Simulation summary

Crystal, Symmetry, System, Theory, Remark, Result
monoclinic P21/c ZrO₂ with 12.5% cation-site Ga doping and 3.12% of O sites vacant for charge compensation, -, "clamped to the polar phase's (001) plane at 0% biaxial strain, in its own lowest orientation, one quasi-random Zr28Ga4O62 cell", r2SCAN+rVV10, -, mean Born effective charge of Ga 3.60 e; mean Born effective charge of Zr 5.22 e; mean Born effective charge of O -2.59 e
CO at an selenium site in freestanding monolayer 2H-MoSe₂, -, -, rev-vdW-DF2, not checked against measurements, "formation energy when neutral (from graphite, O2 gas and solid Se) 0.74 eV"
a-InGaZnO (In:Ga:Zn = 1:2:1), -, "O atom (bonded to 1 In, 1 Ga and 1 Zn; 2.92 Å from the defect) at an O vacancy (charge 0; the missing O was bonded to 1 In, 2 Ga and 1 Zn; nearest metals In at 1.4 Å, Ga at 1.8 Å, Zn at 2.5 Å, Ga at 2.5 Å and Ga at 3.5 Å)", r2SCAN meta-GGA, such values missed their lab check; a learned potential made the glass, quadrupole coupling C_Q of ¹⁷O 4.33 MHz; field-gradient asymmetry η 0.65
gaseous MoCp2H2, -, name: bis(cyclopentadienyl)dihydridomolybdenum, B2GP-PLYP-D3(BJ)//ωB97X-D3(BJ), not checked against measurements; the ion is at best metastable, adiabatic electron affinity -0.70 eV; anion vertical detachment energy 0.54 eV
low-density amorphous InGaZnO₄ (5.24 g/cm³), -, "O atom (bonded to 2 In and 2 Ga; 3.05 Å from the defect) at interstitial H (charge -1; as H on metal; nearest metals In at 1.7 Å, Ga at 3.1 Å, Ga at 3.5 Å, Zn at 3.7 Å and Ga at 3.7 Å)", r2SCAN meta-GGA, "not checked against measurements; a learned potential made the glass; usually not the lowest form at this charge; without the cell's charged background, about 0.2 eV higher per unit of positive charge; with the core hole its sign may differ", initial-state O 1s binding-energy shift (relative to its element's mean in the defect-free film) 0.69 eV; initial-state O 1s binding-energy shift (relative to the same atom without the defect) -0.43 eV
"(100) face of Cu₂O with 5.6 bridging OH groups per square nanometer, as a model of natively oxidized copper, against amorphous SiO₂ with 4.1 OH groups per square nanometer", -, "initial uptake of MoCl5 after the inhibitor butanethiol (100 Pa; a layer with a one-molecule gap in each cell wherever it stays), precursor at 10 Pa", transition-state theory on HSE06-D3(BJ)//r2SCAN+rVV10 (no better than guessing on published processes), "r2SCAN+rVV10 missed its lab check on sticking probabilities; first steps on ideal surfaces, not a film's selectivity; one patch of a glass that a learned potential made; the limits are for a further step that takes 1 s or no time; the slab has a lower form; this approach missed its lab check on selectivity; uptake on SiO2 may be too low; uptake on oxidised Cu may be too low", lower limit of log10 of the uptake rate on oxidised Cu over that on SiO2 (250 °C) -1.3; upper limit of log10 of the uptake rate on oxidised Cu over that on SiO2 (250 °C) 0.3
Sn segregated at the Σ9 (221)[11̄0] symmetric tilt grain boundary in fcc Au, -, one solute atom per 0.77 nm², r2SCAN meta-GGA, only its sign was checked against measurements, Rice-Wang change in the work of separation per solute atom (negative if embrittling) (solute at its most stable site on either fracture surface) -0.66 eV; change in the work of separation per area (solute at its most stable site on either fracture surface) -0.14 J/m²
gaseous SiMeCl, -, name: chloro(methyl)silicon, ωB97X-D3(BJ), -, Hirshfeld charge on the Si atom 0.25 e; Hirshfeld charge on the methyl ligand -0.10 e; Hirshfeld charge on the Cl atom -0.15 e
amorphous Si3N4 with 4.3 NH2 and 4.3 NH per nm², -, "reaction N-H* + MoOF4 → N-MoOF3* + HF at a full inhibitor layer of acetylacetone (enol) (bound by Hacac + NH2* → C5H7O2* + NH3; 3.4 per nm²), 1.16 nm² cell, gas at 10 Pa", transition-state theory on optB88-vdW//r2SCAN+rVV10, not checked against measurements; its edge-sharing tetrahedra may be unusually reactive; one patch of a glass that a learned potential made; the slab has a lower form; with estimated vibrations, Arrhenius activation energy of desorption of the gaseous product (400 °C) 0.18 eV; log10 of the rate constant of desorption of the gaseous product in s⁻¹ (400 °C) 12.9
rutile-type TiO₂ incorporating 1 Be on the Ti sublattice and 1 Be in the interstices per 8 formula units, -, "lowest arrangement found, stress-free, space group P1, the ideal rutile cell's axes a ≤ b, single domain at 0 K and fixed strain", DFT-LDA, "the same calculation in r2SCAN+rVV10 missed its lab check; the rutile cell is partly reconstructed; the cell is polar, so this may be a frozen ferroelectric's response; undoped rutile TiO2 comes out much too soft", "permittivity between fields of ±1 MV/cm (along b) 231; polarization induced by 1 MV/cm (along b, in the stiffer sense) 16.01 μC/cm²; energy density stored at 1 MV/cm (along b, in the stiffer sense) 6.50 J/cm³; polarization induced by 1 MV/cm (along b, in the softer sense) 24.64 μC/cm²; energy density stored at 1 MV/cm (along b, in the softer sense) 6.48 J/cm³"
cubic GaAs, "F4̄3m, #216", "Mg_Ga substitutional defect at a 30° Shockley partial with Ga core, Burgers vector 1/6⟨112⟩, line along ⟨110⟩, glide plane (111), core structure: glide set, with its core atoms paired along the line, one defect per 16.0 Å of line", r2SCAN meta-GGA, -, "distance from Mg to its nearest atom (in the bulk, charge -1) 2.54 Å; Löwdin charge of Mg (in the bulk, charge -1) 1.43 e"
H on Se's site in free-standing monolayer 1T-HfSe2, -, -, r2SCAN+rVV10, depends on the cell's size; not checked against measurements, formation energy when neutral (from H2 gas and solid Se) 2.46 eV
bare Rh(111), -, "C atom (bonded to H and 2 O) of intact adsorbed HCOOH, coverage 1.01 per nm²", PBEsol ΔSCF on r2SCAN+rVV10 geometries, "not checked against measurements; at best metastable, as a reacted form is lower", "core-level C 1s binding-energy shift (relative to C bonded to H and 2 O in gaseous HCOOH, after adding the adsorbate-free surface's work function) -2.95 eV"
P in place of one Ru atom 2.1 Å below the Al/Ru-terminated RuAl(110) surface, -, -, BEEF-vdW on rescaled rev-vdW-DF2 geometries, the same calculation in rev-vdW-DF2 missed its lab check on pure metals, "substitution energy (P taken from gaseous PH3 minus 3/2 H2, Ru returned to solid Ru) 0.28 eV; segregation energy (from the like site 4.2 Å deep, negative if this site is favored) -0.65 eV"
amorphous In-Ga oxide (In:Ga = 1:5), -, "O atom (bonded to 1 In and 2 Ga at 1.82 to 2.08 Å), defect-free, quenched sample 1", r2SCAN meta-GGA, such values missed their lab check; a learned potential made the glass, quadrupole coupling C_Q of ¹⁷O 4.77 MHz; field-gradient asymmetry η 0.89
CHC(C)O adsorbed on the Ru (101̄5) facet, -, -, optB88-vdW//rev-vdW-DF2, the same calculation in rev-vdW-DF2 missed its lab check, "formation energy (against CH4(g), H2O(g) and H2(g)) 3.20 eV"
one N atom on free-standing pristine monolayer 1H-MoS2, -, at the transition state for passing through, r2SCAN+rVV10, bonds of the sheet break open, deformation energy of the sheet 2.24 eV; net spin moment 1 μB
InAs (F-43m) with 6.25% of the In atoms replaced by Cd (1.1×10²¹ cm⁻³), -, "periodic array of neutral dopants, at the undoped r2SCAN+rVV10 lattice, no spin-orbit coupling", LAK on r2SCAN geometries, the same calculation in HSE06 missed its lab check, rise of the absorption edge 0.511 eV; optical effective mass of the holes 0.520 m_e; unscreened plasma energy 1.72 eV
a-InGaZnO (In:Ga:Zn = 2:1:2), -, "O atom (bonded to 2 In, 1 Ga and 1 Zn; 3.88 Å from the defect) at interstitial H (charge +1; as a hydroxyl; nearest metals Zn at 2.4 Å, In at 2.5 Å, Ga at 2.5 Å, Ga at 2.5 Å and Zn at 2.6 Å)", LAK on r2SCAN geometries, such values missed their lab check; a learned potential made the glass, quadrupole coupling C_Q of ¹⁷O -3.57 MHz
surface reaction CH₃NHCH_ads → CH₃NHC_ads + H_ads on single-crystal Co(0001), -, -, RPBE//rev-vdW-DF2, -, activation barrier from the adsorbed reactant 0.03 eV
Si₂N₂O glass, -, "reaction Si-O + H2O → Si-OH + H-O of one molecule with one Si-O bond, at one 1.67 Å bond picked for a low product, with the attacked Si bonded to 2 O and 2 N, and the leaving O to 2 Si at an angle of 89° to the bond, in the product", r2SCAN+rVV10, a learned potential made the glass; other bonds change too, distance from the attacked Si to the leaving O 3.80 Å; distance from the attacked Si to the molecule's O 1.67 Å; distance from the molecule's O to the transferred H 3.71 Å; distance from the leaving O to the transferred H 0.97 Å
bare Cu(111) surface, -, "reaction SiMe2(NMe2)2 → C6H17N2Si* + H* (by C-H scission; SiMe2(NMe2)2 = bis(dimethylamino)dimethylsilane), 0.88 nm² cell", rev-vdW-DF2//r2SCAN+rVV10, r2SCAN+rVV10 missed its lab check on barriers, activation barrier (from the adsorbed state) 0.92 eV; transition-state energy (relative to the separated reactants) 0.15 eV
a-InGaZnO (In:Ga:Zn = 4:2:3), -, "In atom (bonded to 5 O and 1 H; to 6 O without the defect; 1.92 Å from the defect) at an O vacancy holding one H (charge +1; as H on metal; the missing O was bonded to 2 In and 1 Ga; nearest metals Ga at 1.6 Å, In at 2.1 Å, In at 2.9 Å, In at 3.1 Å and Ga at 3.2 Å)", HSE06 on r2SCAN geometries, "such values missed their lab check, which had only other elements; a learned potential made the glass", quadrupole coupling C_Q of ¹¹⁵In -276 MHz
gas-phase dissociation Al(iBu)Cl2 → AlCl2 + iBu, -, -, r2SCAN-D4//ωB97X-D3(BJ), not checked against measurements, bond dissociation energy at 0 K 3.12 eV